Q: What does r²SCAN ΔSCF on r²SCAN+rVV10 geometries give for a surface Al atom (bonded to 5 O, and to N of the adsorbate; 1.9 Å below the adsorbate-free surface's top heavy atom) beside intact adsorbed benzotriazole on amorphous Al₂O₃ with a surface OH density of 7.2 nm⁻² (coverage 0.90 per nm²) (remark: its lab check passed, but had no case like this; one small patch, and a learned potential made the glass; the surface is metastable, as it has a lower form)?
A: The Al 2p3/2 chemical shift referenced to the substrate's own Al 2p3/2 line is 0.53 eV, the Al 2p3/2 CLS in the initial-state approximation, relative to the substrate peak is 0.52 eV and the final-state term of ΔE_B(Al 2p3/2) relative to the substrate peak is 0.01 eV.

Q: What does PBEsol ΔSCF on r²SCAN+rVV10 geometries give for a surface Al atom (bonded to 6 Ru and 4 Al, and to Al of the adsorbate; 0.1 Å below the adsorbate-free surface's top heavy atom) beside intact adsorbed Al(NMe2)3 on bare (110) face of RuAl (coverage 1.00 per nm²) (remark: its lab check passed, but had no case like this)?
A: The Al 2p3/2 chemical shift referenced to the substrate's own Al 2p3/2 line is 0.19 eV.